DFT results

Calculations on thermal ALD of Ni2Si on Ni-terminated δ-Ni2Si(100) (axes b < a < c) from Ni(EtCp)2, then SiCl4, then H2 (doses: 10 Pa for 2 s then 100 Pa for 10 s then 100 Pa for 10 s, with 5 s purges) with a mean-field microkinetic model on rev-vdW-DF2 (worse than guessing on published processes) (remark: this model missed its lab check; growth from the precursor alone may be false; the model has no sink for the precursor's carbon, so any that stays limits growth; unlimited, CVD-like growth from an endless supply of gas, off the film's composition, with solid C favoured) yield a net Ni atom uptake per ALD cycle at 200 °C of 0.34 atoms/nm², a net Si atom uptake per ALD cycle at 200 °C of 0.33 atoms/nm², a net Ni atom uptake per ALD cycle at 400 °C of 34 atoms/nm² and a net Si atom uptake per ALD cycle at 400 °C of 1.8 atoms/nm².

Calculations on thermal atomic layer deposition of NiSi$_2$ from Ni(CH$_2$CHCH$_2$)$_2$ followed by SiH$_3$CH$_3$ on the Si-terminated NiSi$_2$(111) surface (doses: 10 Pa for 2 s then 100 Pa for 10 s, with 5 s purges) with a mean-field microkinetic model on optB88-vdW//rev-vdW-DF2 (worse than guessing on published processes) (remark: this model missed its lab check; growth from the precursor alone may be false; the model has no sink for the precursor's carbon, so any that stays limits growth; saturation is unsure, as dense layers rebuild the surface; no growth of NiSi2, with solid C favoured; that may be false, as this functional puts deposition too far uphill; not yet steady) yield a net Ni atom uptake per ALD cycle at 100 °C of 0.00 atoms/nm² and a net Si atom uptake per ALD cycle at 100 °C of 0.00 atoms/nm².